When DyRuAsO(100) in P4/nmm (4.0 Å thick layer) is calculated with SOGGA, the DOS within ~0.2 eV of E_F is 1.898 states/eV per atom, the spin polarisation of the electronic states near the Fermi level is -80.78 % and the highest spin magnetic moment among all atomic sites is 4.738 μ_B. We ran r2SCAN+rVV10 on monoclinic lead selenate(001) (7.0 Å thick layer) and found that its surface energy is 0.43 J/m². When a (100)-oriented film of Sc₅HfN₄ (approximately 13 Å thick, indexed in the unit cell of the ordered structure) is calculated with DFT (LDA), the E_vac − E_F is 2.31 eV. We ran r2SCAN+rVV10 on TiW₈(110) in I4/mmm (13.4 Å thick layer) and found that its DOS within ~0.2 eV of E_F is 0.446 states/eV per atom. We ran DFT (LDA) on the (001) surface of Ca2Ni in Cmcm (4.0 Å film) and found that its DOS within ~0.2 eV of E_F is 0.642 states/eV per atom. We ran HISS on Sb substituting for Se in NpOSe in P4/nmm (1 in 8) and found that its total spin moment per cell is 26.51 μ_B and its highest spin magnetic moment among all atomic sites is 3.224 μ_B. We ran PBEsol+SOC on Hf₂CrIr in P4/mmm and found that its computed band gap is 0.00 eV. When a Na_W center in ε-tungsten semicarbide (substitution level 1/18) is calculated with DFT-PBEsol, the substitution energy is 2.01 eV. We ran rVV10 on a 2D form of Nb₂CSSe in P3m1 (1 monolayer) and found that its computed band gap is 0.00 eV. When a Sc_Ni center in nickel(II) orthosilicate spinel (substitution level 1/16) is calculated with r2SCAN+rVV10, the total spin moment per cell is 29 μ_B and the highest spin magnetic moment among all atomic sites is 1.672 μ_B. We ran PBEsol+DMFT on Mn₂Rh₄AlSi in P4/mmm and found that its largest lasting magnetic moment of any d shell in the paramagnetic regime is 3.888 μ_B and its maximum equal-time d-shell moment is 4.001 μ_B. We ran DFT-PBEsol on a La_Ca center (16-fold site) in Ca₃Ni₇Si₂ in C2/m (substitution level 1/9) and found that its length of lattice vector a is 8.864 angstrom, its b is 5.122 angstrom, its cell length c is 8.164 angstrom, its average distance from the impurity site to the 16 nearest atoms is 3.051 angstrom and its ΔV/V (per-atom volumes) is 0.508 %. We ran DFT-PBEsol on an As_Ta center in M'-yttrium tantalate (substitution level 1/4) and found that its length of lattice vector a is 5.025 angstrom, its b is 5.379 angstrom, its cell length c is 5.296 angstrom, its average distance from the impurity site to the 6 nearest atoms is 2.017 angstrom and its ΔV/V (per-atom volumes) is -1.581 %. We ran DFT-HSE06 on MgPdNiIn in F-43m and found that its DOS within ~0.4 eV of E_F is 0.364 states/eV per atom. When La₃CrAl₃Ge₂ in P-62m is calculated with r2SCAN+rVV10, the DOS within ~0.2 eV of E_F is 0.338 states/eV per atom, the spin polarisation of the electronic states near the Fermi level is -16.57 % and the highest spin magnetic moment among all atomic sites is 3.393 μ_B. When CaRhN in P4/mmm is calculated with PBEsol+DMFT, the largest lasting magnetic moment of any d shell in the paramagnetic regime is 0.068 μ_B and the maximum equal-time d-shell moment is 1.228 μ_B. We ran DFT-PBEsol on CaAgCuSi₂ in I-4m2 and found that its formation energy from the elements is -0.37 eV/atom. When Pb substituting for Mg (next to 4 Hf and 8 In) in Mg3HfIn4 in C2/m (1 in 12) is calculated with DFT-PBEsol, the DOS within ~0.4 eV of E_F is 0.476 states/eV per atom. We ran DFT-PBEsol on the (001) surface of Sr4Ag in I4/m (4.0 Å film) and found that its E_vac − E_F is 2.73 eV. We ran DFT-r2SCAN on an Au_Be center (site 1 of 2) in MgBe₂Te₃ in Cc (substitution level 1/12) and found that its length of lattice vector a is 7.271 angstrom, its b is 12.72 angstrom, its cell length c is 7.280 angstrom, its average distance from the impurity site to the 4 nearest atoms is 2.717 angstrom and its ΔV/V (per-atom volumes) is 1.592 %. When a V_K[0] center in KBaCoH₆ in F-43m (36 atoms per supercell) is calculated with DFT-HSE06, the total spin moment per cell is 1 μ_B. When VMo₄ in C2/m is calculated with DFT-r2SCAN, the length of lattice vector a is 12.83 angstrom, the b is 4.400 angstrom, the cell length c is 2.708 angstrom, the crystallographic density D_x is 9.536 g/cm3, the average nearest-neighbour interatomic distance is 2.666 angstrom and the β (conventional cell) is 98.03 deg. We ran DFT-r2SCAN on SrNi₄Sn₂(101) in I4/mcm (13.7 Å thick layer) and found that its DOS within ~0.2 eV of E_F is 0.680 states/eV per atom. We ran DFT-r2SCAN on the (11-20) surface of Hf3ZrCN2 in R3m (4.8 Å film) and found that its E_vac − E_F is 3.34 eV. When CaAg₂ in Imma is calculated with DFT-HSE06, the DOS within ~0.4 eV of E_F is 0.357 states/eV per atom. We ran DFT-r2SCAN on a Ge_Zn center in chalcopyrite zinc silicon arsenide in I-42d (25% Ge substitution) and found that its computed occupied-unoccupied gap is 0.000 eV. We ran DFT-PBEsol on a Pt_Si center in alpha-cristobalite silicon dioxide (substitution level 1/8) and found that its total spin moment per cell is 2 μ_B and its highest spin magnetic moment among all atomic sites is 0.754 μ_B. When the (100) surface of CaHfV2O8 in I-4m2 (3.5 Å film) is calculated with DFT-HSE06, the surface energy is 0.62 J/m². We ran DFT-HSE06 on Hf₅N₂ in P-1 and found that its DOS within ~0.4 eV of E_F is 0.405 states/eV per atom. When Sn3Bi6Sb2As in C2/m is calculated with MACE-MPA-0 (machine-learned potential), the volume is 31.3 Å³ per atom. We ran DFT-r2SCAN on the (100) surface of SrMg2PtSi in I4mm (8.8 Å film) and found that its DOS within ~0.2 eV of E_F is 0.424 states/eV per atom. When RuNi(11-20) in P3m1 (5.2 Å thick layer) is calculated with DFT-PBEsol, the DOS within ~0.2 eV of E_F is 1.704 states/eV per atom, the spin polarisation of the electronic states near the Fermi level is -11.56 % and the highest spin magnetic moment among all atomic sites is 0.636 μ_B.